[r²SCAN+SOC] Nb5Te4 in I4/m, Al substituting for Nb (7-fold site), 10% Al: mean density of states in a window of roughly ±0.4 eV centred on E_F = 0.418 states/eV per atom
[r²SCAN+D3(BJ)-ATM] Cd₃SSe₂ in P6₃mc, neutral point defect Cdᵢ, 48 atoms per supercell (remark: doubtful): theoretical largest energy gap near the Fermi level = 0.413 eV
[r²SCAN] CrN₄NbTi₂ in R3m, neutral point defect Vac(N) (next to 6 Ti), 32 atoms per supercell: average nearest-neighbor outward relaxation at the defect site = 0.059 Å, displacement d_max of the most displaced host atom = 0.108 Å
[GGA-PBEsol] Ta2MoMn in P4/mmm: formation enthalpy = -0.2 eV atom⁻¹
[r²SCAN] FeGa in R3̄m: mean density of states in a window of roughly ±0.4 eV centred on E_F = 0.448 states/eV per atom, spin polarization ratio near the Fermi energy = -56.86 %, maximum local spin moment = 2.713 Bohr magnetons
[GGA-PBEsol] Hf2N in Pnnm, (010) surface, 13.6 Å film: mean density of states in a window of roughly ±0.2 eV centred on E_F = 0.682 states/eV per atom
[SevenNet-l3i5 (machine-learned potential)] Al₃AuHfNiPtZr₂ in Imm2: incompressibility = 132 GPa
[MS0] O₃TiW in C2/m, (100) surface plane, 10.4 Å slab (remark: doubtful: it includes the strain energy of another functional's geometry): surface energy γ = 1.3 J/m2
[r²SCAN] Mo₃NbTa₂ in P4/mmm, neutral point defect Mo(Nb), 24-atom cell, chemical potentials of the pure elements: ΔE_f = 0.0 eV
[r²SCAN] Cu4Rh2Al9 in R3: cell volume per atom = 15 Å3/atom
[LDA] Ba₂Ga₅InSr₃ in P6̄m2, point defect Zn(Ga) (3-fold site), 1 of 20 replaced: mean density of states in a window of roughly ±0.4 eV centred on E_F = 0.560 states/eV per atom
[GGA-PBEsol] RuTi₅ in P6₃/mmc, (101̄0) surface plane, 14.1 Å slab: WF = 3.9 eV
[r²SCAN] Np₂Se₅ in P4₂/nmc, (001) surface plane, 5.2 Å slab (remark: doubtful: it includes the strain energy of another functional's geometry): surface energy γ = 0.2 J/m2
[r²SCAN] Fe3Al in Fm-3m, Li substituting for Fe (next to 8 Fe), 1 in 24: ΔE_sub = 1.0 eV
[HSE06] Hf2ZrCrN4 in Pmmm: incompressibility = 250 GPa
[r²SCAN] Pt₃Zn₂ in R3̄m, (101̄1) surface plane, 4.8 Å slab: theoretical E_g = 0.0 eV
[SevenNet-0 (machine-learned potential)] Sc8As3PSe4 in R-3m: formation enthalpy = -1.6 eV atom⁻¹
[r²SCAN] Au₄In₃Sb₂Sn₃ in Cm, neutral point defect Sn(Au) (next to 5 In and 3 Sb), 36 atoms per supercell: mean density of states in a window of roughly ±0.4 eV centred on E_F = 0.403 states/eV per atom
[PBEsol+DMFT] CuMn₂S₄ in Fd3̄m, point defect N(S), x_N = 6.25%: largest long-lived d-shell local moment in the paramagnetic state = 2.787 Bohr magnetons, max. d-shell μ_inst = 3.110 Bohr magnetons
[GGA-PBEsol] Br₆CsDyLiRb in Pmmm: mean separation ⟨d⟩ between cesium and its 12 closest neighbors = 3.874 Å
[LDA] Zr₂Si (dizirconium silicide) in I4/mcm, point defect Cd(Si), x_Cd = 25%: mean density of states in a window of roughly ±0.4 eV centred on E_F = 0.760 states/eV per atom
[r²SCAN+rVV10] Mo₂SSe₄TeW in Cm: formation enthalpy = -0.7 eV atom⁻¹
[r²SCAN] AlIn₂PtSn₂Sr₃ in Amm2: cell volume per atom = 27 Å3/atom
[r²SCAN] CoRh in P2/m, (001) surface plane, 18.9 Å slab: total magnetic moment per atom = 1.4 μB per atom